Computed values

We ran BEEF-vdW on yttrium tungsten oxide (YWO₄) [Cmmm, orthorhombic] and found that its N(E) within ~0.2 eV of EF is 0.458 states/eV per atom.
When ZnWF6 [R-3] is calculated with MVS, the N(E) within ~0.2 eV of EF is 1.239 states/eV per atom.
We ran WC on Mn3Si [Pm-3n] and found that its N(E) within ~0.2 eV of EF is 1.427 states/eV per atom, its spin polarisation in the vicinity of the Fermi level is 32.19 % and its maximum site-projected spin moment is 0.471 μ_B. In the lab, Mn3Si (DO3, Fm-3m) shows an ordered moment of 0.19 μB (for Mn, A,C site).
We ran LDA (VWN) on the Ag-Cu-Al compound AgCuAl₂ [P6₃mc, hexagonal] (constrained to the IrCuAl₂ lattice) and found that its N(E) within ~0.2 eV of EF is 0.231 states/eV per atom.